First-principles data

Calculations on bulk Janus 3R-molybdenum sulfide selenide with r2SCAN yield a rms displacement along one axis (S, 0 K) of 4.5 pm, a rms displacement along one axis (S, 300 K) of 7.7 pm, a rms displacement along one axis (Se, 0 K) of 3.7 pm, a rms displacement along one axis (Se, 300 K) of 7.5 pm, a rms displacement along one axis (Mo, 0 K) of 3.2 pm and a rms displacement along one axis (Mo, 300 K) of 6.7 pm.
With r2SCAN, we obtain for epsilon-tetramanganese nitride a mean on site force constant (Mn) of 140 N/m and a mean on site force constant (N) of 256 N/m.
With r2SCAN, we obtain for Mg2Rh3O8 in C2/m (T = 300 K) a median speed (heat carriers along the worst direction) of 2.3 km/s and a median lifetime (heat carriers along the worst direction) of 18 ps.
Calculations on BaMnSe2 in P21/c with r2SCAN+rVV10 yield a mean phonon frequency (Ba) of 88 cm-1, a mean phonon frequency (Mn) of 158 cm-1 and a mean phonon frequency (Se) of 125 cm-1.
With r2SCAN, we obtain for CsC4O3N2H4I in P-1 a static dielectric constant of 4.6.
Calculations on tetragonal platinum(II) sulfide with r2SCAN yield a mean static permittivity of 13.7, a mean polar phonon of 16 meV and a mean phonon of 31 meV.
With r2SCAN+U+rVV10, we obtain for Sr3Fe2O5Br2 in I4/mmm a formation energy of -2.46 eV/atom.
Calculations on mobile holes (h⁺) in Ta2NiRuSn2 in I-42d with r2SCAN + spin-orbit coupling (remark: The undoped crystal's own electrons and holes change the coefficient by 10 μV/K or more up to 10¹⁹ per cm³ at 600 K and up to 10²⁰ at 900 K, and the second set's often at heavier doping and lower temperature too. Those values, of which some even have their sign reversed, hang on the gap, and on giving electrons and holes the same relaxation time. HSE06 gives these bands a gap of 0.64 eV) yield a highest power factor over relaxation time (300 K) of 13 ×10¹⁰ W/(m K² s), a highest power factor over relaxation time (600 K) of 30 ×10¹⁰ W/(m K² s) and a highest power factor over relaxation time (900 K) of 44 ×10¹⁰ W/(m K² s).
With r2SCAN+rVV10, we obtain for CaCl2·6H2O in P321 a nearest neighbours (O–H) of 0.97 Å, a nearest neighbours (H–Cl) of 2.21 Å and a nearest neighbours (Ca–O) of 2.44 Å.
With r2SCAN + spin-orbit coupling, we obtain for holes in NaInSi2O6 in C2/c a Seebeck coefficient at 300 K (doping 1e+18 per cm³) of 692 μV/K, a Seebeck coefficient at 300 K (doping 1e+19 per cm³) of 494 μV/K, a Seebeck coefficient at 300 K (doping 1e+20 per cm³) of 298 μV/K and a Seebeck coefficient at 300 K (doping 1e+21 per cm³) of 117 μV/K.
With HSE06, we obtain for CaGeVO5 in C2/c an electronic permittivity of 4.32, a refractive index of 2.08, a birefringence of 0.306, a reflectance below the gap of 0.123 and an electronic polarisability of 11.9 Å³ per formula unit.
Calculations on MgInGaTe4 in I-4 with HSE06 yield an electronic permittivity of 7.49, a refractive index of 2.74, a birefringence of 0.030, a reflectance below the gap of 0.216 and an electronic polarisability of 38.1 Å³ per formula unit.